We ran optB88-vdW on Hf2ZrSe5Te in Cm, no. 8 (biaxially strained by -1.5% in the (100) plane) (remark: doubtful) and found that its density of states N(E) averaged over approximately EF ± 0.2 eV is 0.080 states/eV per atom.

When α-AgAlO2 is calculated with DFT (PBE), the wavenumber of the lowest-lying optical phonon at the Brillouin zone centre (negative if imaginary) is 92.74 cm^-1.